Simulation summary

* SrY₃In₄ (space group P4/mmm): r2SCAN imaginary part of the interband dielectric function at 0.5 eV 12, imaginary part of the interband dielectric function at 0.75 eV 19, imaginary part of the interband dielectric function at 1 eV 28, imaginary part of the interband dielectric function at 1.25 eV 30, imaginary part of the interband dielectric function at 1.5 eV 30, imaginary part of the interband dielectric function at 2 eV 27
* Cu₅Si₂ (space group Cmcm): r2SCAN imaginary part of the interband dielectric function at 0.5 eV 108, imaginary part of the interband dielectric function at 0.75 eV 45, imaginary part of the interband dielectric function at 1 eV 19, imaginary part of the interband dielectric function at 1.25 eV 12, imaginary part of the interband dielectric function at 1.5 eV 7.2, imaginary part of the interband dielectric function at 2 eV 4.0
* Hf₄Ru₅In (space group P4/mmm): r2SCAN imaginary part of the interband dielectric function at 0.5 eV 21, imaginary part of the interband dielectric function at 0.75 eV 12, imaginary part of the interband dielectric function at 1 eV 14, imaginary part of the interband dielectric function at 1.25 eV 19, imaginary part of the interband dielectric function at 1.5 eV 21, imaginary part of the interband dielectric function at 2 eV 20
* In (indium) (space group Fddd): r2SCAN imaginary part of the interband dielectric function at 0.5 eV 62, imaginary part of the interband dielectric function at 0.75 eV 74, imaginary part of the interband dielectric function at 1 eV 52, imaginary part of the interband dielectric function at 1.25 eV 33, imaginary part of the interband dielectric function at 1.5 eV 22, imaginary part of the interband dielectric function at 2 eV 16
* Y₂Pd₃Ge₅ (space group Ibam): r2SCAN imaginary part of the interband dielectric function at 3 eV 13, imaginary part of the interband dielectric function at 5 eV 7.6
* BaSrPt2 (space group Amm2): r2SCAN imaginary part of the interband dielectric function at 3 eV 13, imaginary part of the interband dielectric function at 5 eV 5.9
* Y₂Zn₁₆Si (space group R3m): r2SCAN imaginary part of the interband dielectric function at 3 eV 23, imaginary part of the interband dielectric function at 5 eV 5.5
* Ca₂AgAu₃Sn₄ (space group P4̄m2): r2SCAN imaginary part of the interband dielectric function at 0.5 eV 68, imaginary part of the interband dielectric function at 0.75 eV 30, imaginary part of the interband dielectric function at 1 eV 20, imaginary part of the interband dielectric function at 1.25 eV 29, imaginary part of the interband dielectric function at 1.5 eV 12, imaginary part of the interband dielectric function at 2 eV 9.9
* ZrVSn (space group I4/mmm): r2SCAN imaginary part of the interband dielectric function at 3 eV 13, imaginary part of the interband dielectric function at 5 eV 7.9
* V₂C (divanadium carbide) (space group Pbcn): r2SCAN imaginary part of the interband dielectric function at 3 eV 19, imaginary part of the interband dielectric function at 5 eV 9.7
* Ca10Pt7Si3 (space group P63/mcm): r2SCAN imaginary part of the interband dielectric function at 3 eV 7.1, imaginary part of the interband dielectric function at 5 eV 5.3
* TiTa₂Nb₃ (space group C2/m): r2SCAN imaginary part of the interband dielectric function at 3 eV 17, imaginary part of the interband dielectric function at 5 eV 20